Task: estimate the vdW-DF2 result for SiH2Cl2(ads) on the clean (001) surface of tetragonal W2N isotypic with β-Mo2N (molecularly adsorbed at 0.68 per nm²) (remark: the surface is metastable, as it has a lower form; at best metastable, as a reacted form is lower in r2SCAN+rVV10).
Answer: shortest bond from adsorbate Cl to surface W 2.78 Å